DFT results

crystal & case & functional & remark & result \\
\hline
the reaction CH3NH* → CH2NH* + H* on Ru(10-11) & - & optB88-vdW//rev-vdW-DF2 & the same calculation in rev-vdW-DF2 missed its lab check & activation barrier from the adsorbed reactant 0.65 eV \\
the reaction AlH(CH3)* → AlH* + CH3* on Al/Ni-terminated NiAl(110) & - & optB88-vdW//rev-vdW-DF2 & the same calculation in rev-vdW-DF2 missed its lab check & activation barrier from the adsorbed reactant 0.96 eV \\
HCOOH(a) → HCO(a) + OH(a) on chlorine-precovered molybdenum (110) at 5.3 Cl nm⁻² & simulation cell of 1.12 nm² in the surface plane & RPBE//rev-vdW-DF2 & the layer rearranges into a higher form than its reference, and a lower one may exist & activation barrier from the adsorbed reactant 0.30 eV; reverse activation barrier from the separately adsorbed products 1.48 eV; energy of the transition state less that on the clean surface, both relative to the gas 0.85 eV \\
*CH2C(CH2)NH → *CH2C(CH2)N + *H on theta-CuAl2(001) (Al-terminated) & - & rev-vdW-DF2 & this method missed its lab check; the surface itself rearranges & activation barrier from the adsorbed reactant 1.47 eV \\
SiBr3N(CH3)2_ads → SiBr2N(CH3)2_ads + Br_ads on silicon-terminated tetragonal MoSi2(112) & - & rev-vdW-DF2 & this method missed its lab check & activation barrier from the adsorbed reactant 0.58 eV; energy of the transition state relative to the gas-phase reactant -0.44 eV \\
loss of one H atom from adsorbed COH to the Rh(211) surface, leaving CO* and H* & - & rev-vdW-DF2 & this method missed its lab check & activation barrier from the adsorbed reactant 0.30 eV \\
dissociation of adsorbed CH3C(O)2CHC(CH3)O into adsorbed acetylacetonate and adsorbed O on Ir(211) & acac: acetylacetonate & optB88-vdW//rev-vdW-DF2 & the same calculation in rev-vdW-DF2 missed its lab check & activation barrier from the adsorbed reactant 0.27 eV \\
CH3CH(CH3)NCCHNC(CH3)CH3(a) → CH3CH(CH3)NCCH(a) + CH3C(CH3)N(a), CoSi(100), Co/Si termination & - & rev-vdW-DF2 & this method missed its lab check; the barrier may be too low, as DFT didn't follow the whole path & activation barrier from the adsorbed reactant 1.46 eV; energy of the transition state relative to the gas-phase reactant -2.17 eV \\
reaction Ti(N(CH3)2)2Cl2* → Ti(N(CH3)2)Cl2* + N(CH3)2* on Si-terminated C54-TiSi2(111) precovered with 17.6 Si per nm² & simulation cell of 1.36 nm² in the surface plane & optB88-vdW//rev-vdW-DF2 & the same calculation in rev-vdW-DF2 missed its lab check on clean surfaces' barriers; the surface itself rearranges; the layer rearranges into a lower form than its reference; the layer has a lower arrangement that the search missed; the saddle has no imaginary mode on a rigid slab; counts from the reactant's rearranged layer; the search may have missed a lower arrangement of the layer; DFT didn't follow the whole path & activation barrier from the adsorbed reactant 0.09 eV; reverse activation barrier from the separately adsorbed products 1.76 eV \\
reaction Ni(tmeda)Cl2* → Ni(CH3N(CH2)CH2CH2N(CH3)CH3)Cl2* + H* on Ni/Si-terminated NiSi(111) precovered with 2.6 Si per nm² & 1.54 nm² cell, tmeda: tetramethylethylenediamine & rev-vdW-DF2 & this method missed its lab check on clean surfaces' barriers; an adsorbed state may be short-lived & activation barrier from the adsorbed reactant 1.97 eV \\
bond cleavage in MoO(NH2)Cl3* yielding MoO(NH2)Cl2* and Cl* on the Mo/N-terminated (001) facet of β-phase Mo2N & - & RPBE//rev-vdW-DF2 & - & activation barrier from the adsorbed reactant 0.15 eV \\
splitting of surface-bound SiCl3N(CH3)2 into surface-bound N(CH3)2 and SiCl3 on the Si-terminated (210) face of TiSi (b shortest, a longest) & - & rev-vdW-DF2 & this method missed its lab check; only an estimate, as no saddle converged & activation barrier from the adsorbed reactant 0.90 eV; energy of the transition state relative to the gas-phase reactant 0.02 eV \\
H2(a) → 2 H(a) step on a Mo3Si(110) slab with Si termination & - & rev-vdW-DF2 & this method missed its lab check & activation barrier from the adsorbed reactant 0.24 eV; energy of the transition state relative to the gas-phase reactant -0.14 eV \\
the reaction CCO* → CO* + C* on Pt(111) & - & optB88-vdW//rev-vdW-DF2 & the same calculation in rev-vdW-DF2 missed its lab check & activation barrier from the adsorbed reactant 0.90 eV \\
decomposition of adsorbed SiH2N(C(CH3)(NCH(CH3)2))(CH(CH3)2) to adsorbed N,N'-diisopropylacetamidinate and adsorbed SiH2 on Co(0001) & iPr-amd: N,N'-diisopropylacetamidinate & optB88-vdW//rev-vdW-DF2 & the same calculation in rev-vdW-DF2 missed its lab check; the barrier may be far too high, as the path may not begin at the reactant's lowest pose; further bonds break past the saddle & activation barrier from the adsorbed reactant 1.13 eV \\